First-principles data

Cu self-adatom at a close-packed step on Cu(100), Sb impurities filling alternate edge positions
functional: r²SCAN+rVV10
remark: the adatom is metastable, as it's lower once it enters or rearranges the surface; the added element's arrangement is assumed
step-foot site energy referenced to the terrace: -0.300 eV

one adsorbed Ir atom at an A-type step (square microfacet) of Ir(111) with an alternating Ir–Bi step edge
functional: PBEsol
remark: the adatom is metastable, as it's lower once it enters or rearranges the surface; the added element's arrangement is assumed
step-foot site energy referenced to the terrace: -1.278 eV

one adsorbed Al atom at an A-type step (square microfacet) of Al(111) with an alternating Al–Si step edge
functional: PBEsol
remark: the adatom is metastable, as it's lower once it enters or rearranges the surface; the added element's arrangement is assumed
step-foot site energy referenced to the terrace: -0.648 eV

a single Ru adatom at a close-packed step of Ta(110)
functional: PBEsol
step-foot site energy referenced to the terrace: -0.828 eV